dissociation of adsorbed Ti(NH3)Cl4 into adsorbed Ti(NH2)Cl4 and H on the N/Ti-terminated TiN(100) surface / rev-vdW-DF2 (remark: this method puts whole depositions too far uphill) / reaction energy relative to isolated adsorbed species, without coadsorbate interactions 0.91 eV
zinc-blende gallium monophosphide, H in an interstitial position / r²SCAN with HSE06 band edges / (−/+) charge transition level above the VBM 1.27 eV / (−/+) charge transition level below the CBM 0.98 eV
homonuclear pair of neutral yttrium atoms in isolation, lowest electronic state found, head-on collision, by centre-of-mass energy / scalar-relativistic PBE0 (remark: not checked against measurements) / distance of closest approach at 1 eV 2.086 Å / distance of closest approach at 3 eV 1.946 Å / distance of closest approach at 10 eV 1.726 Å / distance of closest approach at 30 eV 1.469 Å / distance of closest approach at 100 eV 1.175 Å / distance of closest approach at 300 eV 0.909 Å
clean W(110), benzenethiol adsorbed, 1.13 nm² cell, gas at 10 Pa / transition-state theory on rev-vdW-DF2//r²SCAN+rVV10 (remark: this method missed its lab check on desorption) / log10 of the equilibrium site occupancy (fraction of sites) by the intact molecule at 250 °C, neglecting reactions 0.0
interstitial O at the Σ7 (321)[-111] symmetric tilt grain boundary in CsCl-type RuAl, 1.0 solute atoms per nm² / LAK + Landauer transport (remark: the same calculation in r2SCAN missed its lab check on pure metals' clean boundaries; may not be converged) / ΔRA relative to the clean boundary 0.020 fΩ m² / specific resistance 1.20 fΩ m² / average reflection probability R 62.0 % / Landauer conductance per unit cross-sectional area 0.5185 ×10¹⁵ S/m²
α-aluminum(III) oxide (R-3c), Mg diffusing interstitially, path: the lowest for long-range travel, charge +2 / HSE06 hybrid DFT (remark: not checked against measurements) / activation energy for migration 2.69 eV / migration volume (positive if pressure raises the barrier) 10.3 Å3 / rate of change of the diffusion barrier with equibiaxial tensile strain in the (001) plane -28 meV/% / min. dE_m/dε over orientations (uniaxial stress ∥ [100], tensile ε > 0) -34 meV/% / maximum strain derivative of the migration barrier over orientations, uniaxial stress along [100] (tensile strain positive) 11 meV/%
gas-phase ion-pair dissociation e⁻ + InHBr2 → InHBr⁺ + Br⁻ + e⁻ / PBE0-D3(BJ)//ωB97X-D3(BJ) (remark: not checked against measurements) / thermodynamic threshold (T = 0 K) 7.38 eV
SiO2/Si(001) system with nitrogen incorporation, O atom (bonded to 2 Si at 1.61 to 1.64 Å with an angle of 152°; 2.0 Å from the defect's centre; 5.5 Å into the amorphous SiO2 from the interface) at a Si dangling bond (backed by three O) with added F (charge 0; 5.6 Å into the amorphous SiO2 from the interface) in a stack / PBEsol ΔSCF on HSE06 geometries (remark: atoms' shifts narrowly missed their lab check; one small model of the interface) / ΔBE(O 1s) vs. the interior mean of defect-free amorphous SiO2 0.29 eV / initial-state contribution to the O 1s core-level shift relative to the mean line position inside defect-free amorphous SiO2 0.24 eV / core-hole screening part of the oxygen 1s XPS peak shift from the mean position inside the defect-free amorphous SiO2 layer 0.05 eV
4H-carborundum, Si-site Na, 4H polytype, quasi-cubic (k) Si site, neutral, 3 unpaired electrons / DFT (PBEsol) (remark: from a small supercell, whose images affect the defect strongly) / d_Na–C (3 nearest C) 2.19 Å / radial force constant kr between Na and each of its 3 nearest C neighbours 5.2 eV/Å² / Na–C distance (4th nearest C atom) 2.23 Å / Na–C stretching force constant for the 4th nearest C atom 4.5 eV/Å²
interstitial H in amorphous In-Ga-Zn oxide (In:Ga:Zn = 3:1:2) / HISS (remark: a learned potential made the glass; not checked against measurements) / standard deviation over sites of the lowest single-hop barrier for proton transfer to another O, charge +1 0.25 eV
monoclinic zirconium(IV) oxide (P21/c), Si–Ti defect pair (Si_Zr–Ti_Zr), charge 0, C1 symmetry, local vibrational mode: the highest of 3, mainly a stretch of O-Si / r2SCAN meta-GGA (remark: its lab check passed, but had no case like this; the structure may be metastable in r2SCAN) / harmonic vibrational frequency 910 cm⁻¹ / wavenumber ν̃ in the harmonic approximation (Si-30 replacing Si-28 on the defect's Si site) 900 cm⁻¹ / harmonic wavenumber after ¹⁶O → ¹⁸O isotopic substitution of one oxygen atom 1.64 Å from the defect's silicon 895 cm⁻¹
α-cristobalite SiO2(101) with a single-silanol density of 4.9 × 10^14 cm⁻², etch step (*NH)2(*O)SiF + H2O(g) → (*NH)(*O)SiF(OH) + *NH2 (H2O breaking the Si-N back bond; NH in place of two of the site's O neighbours), 1.63 nm² cell / RPBE//r²SCAN+rVV10 (remark: not checked against measurements) / E_ads of the reactant prior to reaction (more negative = stronger binding) -0.33 eV / energy of reaction, separated reactants to product 0.73 eV
β-Si3N4(0001) with 6.0 OH/nm² and 6.0 NH/nm², HfCl4 adsorbed on a full inhibitor layer of bis(dimethylamino)dimethylsilane (bound by SiMe2(NMe2)2 + H* → SiC4H12N* + C2H7N; 2.0 per nm²), 1.50 nm² cell / rev-vdW-DF2//r²SCAN+rVV10 (remark: not checked against measurements; the slab has a lower form) / molecular adsorption energy (negative if bound) -0.68 eV
an extra Li atom in amorphous Al3O3N, charge +1, Fermi level at mid-gap, mean over cells' lowest sites / HSE06 on r²SCAN geometries (remark: not checked against measurements; a learned potential made the glass) / formation energy with μ_Li set to the energy of an isolated Li atom -3.46 eV
polar orthorhombic (Pca21) ZrO2 with Er on 6.25% of the cation sites and compensating vacancies on 1.56% of the O sites, (001) film at -2% biaxial strain, one quasi-random Zr30Er2O63 cell, single domain, axis 1 the long one and 3 along the polarization as counted from fluorite / r2SCAN meta-GGA (remark: not checked against measurements) / stiffness coefficient C44 83 GPa / stiffness coefficient C55 83 GPa / stiffness coefficient C66 125 GPa
coherent epitaxial Zn layer on clean TaC(100), 2 monolayers / r²SCAN+rVV10 / work function 3.94 eV / shortest interfacial bond length to substrate C 2.08 Å / net Bader charge per atom of the first layer 0.15 e / magnitude of the Hirshfeld spin moment per top-layer atom 0.00 μ_B
gas-phase dissociation Ta(vinyl)Cl4 → TaCl4 + C2H3 / PBE0-D3(BJ)//ωB97X-D3(BJ) (remark: not checked against measurements) / BDE at 0 K 2.69 eV
bare m-HfO2(001) surface, ordered monolayer of the thiol C2H6S (R-SH → RS* + H*, R = ethyl, H* on a surface anion), 3.79 molecules per nm², 1 per cell / BEEF-vdW on rev-vdW-DF2 geometries (remark: not checked against measurements) / energy change per molecule on reaction of the gas with the uncoated surface (negative if energy is released) -0.99 eV
Ni adatom on bare AlN(10-10), unreacted with the surface / rev-vdW-DF2 (remark: the same calculation in r2SCAN+rVV10 missed its lab check; the program warned about an electronic state) / binding energy relative to the free atom (positive = bound) 2.86 eV
[Zn(CH2N5)(H2O)5]+ (solvent: water), octahedral, singlet, ligand bound by 1 ring N; ligand, in any protonation state: 5-aminotetrazolate / ωB97M-V/SMD//B3LYP-D4 with 12 explicit outer waters / Σq_IAO(outer H2O) 0.13 e
wurtzite GaN with Mg on 6.25% of the cation sites and compensating vacancies on 2.08% of the N sites, stress-free, one quasi-random Ga45Mg3N47 cell / DFT-LDA (remark: not checked against measurements) / longitudinal acoustic velocity along c (open circuit) 7.96 km s⁻¹
SiH3CH2CHCH2 adsorbed on Si-terminated CoSi2(111) / optB88-vdW//rev-vdW-DF2 (remark: the same calculation in rev-vdW-DF2 missed its lab check) / adsorbate binding energy (negative = attractive) -0.60 eV / formation energy referenced to gas-phase CH4, SiH4 and H2 2.41 eV
the reaction NH2* + NH* → NH3* + N* on Mo/N-terminated β-Mo2N(001) / rev-vdW-DF2 (remark: this method missed its lab check) / E_act vs. separately adsorbed reactants 1.03 eV
clean p(2×2)-reconstructed Si(100) surface with asymmetric (buckled) dimers after uptake of 5.1 HCl/nm², 1.18 nm² cell / r²SCAN+rVV10 (remark: a rebuilt layer, which a real surface needn't reach; this method missed its lab check on level shifts) / vacuum level offset between the modified and unmodified surfaces (modified minus unmodified), referenced to the bulk-like region of the slab 0.45 eV